Calculated properties

Nb2Ta2HfC5 (C2/m, no. 12) by r2SCAN+SOC -> density of states N(E) averaged over approximately E_F ± 0.2 eV 0.301 states/eV per atom
AlIrLa, film with its surfaces parallel to the (010) planes, about 8 Å thick, orientation given in the ordered crystal's axes, with indium in place of the outermost aluminum by r2SCAN -> density of states N(E) averaged over approximately E_F ± 0.2 eV 0.727 states/eV per atom
Sc2CuGa2 (P4/mbm), (100) surface, 12.9 Å film by PBEsol -> density of states N(E) averaged over approximately E_F ± 0.2 eV 0.810 states/eV per atom
Co3Ir4Ru (110) surface (P4/mmm, no. 123), slab thickness = 3.7 Å by PBEsol -> density of states N(E) averaged over approximately E_F ± 0.2 eV 1.882 states/eV per atom, near-E_F spin polarization -16.64 %, largest atomic spin magnetic moment 1.271 μ_B